DFT results

* amorphous In-Ga-Zn oxide (In:Ga:Zn = 2:3:1), O atom (bonded to 3 In and 1 Ga; 3.54 Å from the defect) at an O vacancy (charge +2; the missing O was bonded to 2 Ga and 1 Zn; nearest metals Zn at 2.2 Å, In at 2.5 Å, Ga at 2.7 Å, Ga at 3.0 Å and Zn at 3.2 Å): r2SCAN (remark: not checked against measurements; a learned potential made the glass; without the cell's charged background, about 0.2 eV higher per unit of positive charge; with the core hole its sign may differ) initial-state O 1s core-level binding energy shift relative to the O average in the defect-free film 0.17 eV, initial-state chemical shift of the O 1s XPS binding energy from the same atom's defect-free value 0.05 eV
* amorphous indium gallium zinc oxide with an atomic ratio of In:Ga:Zn = 1:4:1, O atom (bonded to 1 In and 2 Ga; 3.31 Å from the defect) at an O vacancy (charge +2; the missing O was bonded to 1 Ga and 2 Zn; nearest metals Ga at 2.2 Å, Zn at 2.4 Å, Zn at 2.6 Å, Ga at 3.2 Å and Ga at 3.5 Å): r2SCAN (remark: not checked against measurements; a learned potential made the glass; includes a lasting rearrangement of the glass; without the cell's charged background, about 0.2 eV higher per unit of positive charge; with the core hole its sign may differ) initial-state O 1s core-level binding energy shift relative to the O average in the defect-free film 0.20 eV, initial-state chemical shift of the O 1s XPS binding energy from the same atom's defect-free value 0.39 eV